DFT results

When Mo(acac)2 adsorbed on Mo(110) (acac: acetylacetonate) is calculated with rev-vdW-DF2, the longest Mo-O bond length in the adsorbate is 2.10 angstrom and the longest C-O bond length in the adsorbate is 1.41 angstrom.
When adsorbed MoO2Cl2 on tetragonal MoSi2(112) (Si termination, 8.1 Cl/nm² preadsorbed) (in-plane cell area 1.24 nm²) is calculated with rev-vdW-DF2 (remark: the surface itself rearranges; the layer rearranges into a higher form than its reference, and a lower one may exist; it may split as it lands; the layer has a lower arrangement that the search missed; may include a further rebuilding of the surface), the longest Mo-O bond length in the adsorbate is 2.16 angstrom.